Computed values

With PBE, we obtain for ordered AlP0.5As0.5 [P3m1] (cell parameters taken from Ga2PAs) a single-crystal elastic constant C33 of 153.0 GPa, a single-crystal elastic constant C44 of 34.43 GPa, a Hill-averaged Poisson ratio of 0.260, a polycrystalline longitudinal elastic wave velocity vl of 6.583 km s⁻¹, an aggregate shear-wave velocity VS of 3.751 km s⁻¹ and a Debye temperature ΘD from the average sound velocity of 441.4 K.
Calculations on LiZnSb [P4/nmm] ((100) biaxial strain, ε∥ = +1.5%, ε⊥ = 0) with r2SCAN yield an average nearest-neighbor distance of 2.796 angstrom, a smallest first-neighbour distance of antimony of 2.746 angstrom and a first-shell Sb bond distance (max.) of 3.109 angstrom.